DFT results

rhombohedral Cr<sub>3</sub>C<sub>2</sub> (R-3c, #167) | r2SCAN meta-GGA | computed energy gap 0.00 eV; vs experiment: Cr3C2 (Pnma): band gap 0 eV (metallic, no gap)
hexagonal SnGe (P6<sub>3</sub>mc, #186) | HSE12s | computed energy gap 0.00 eV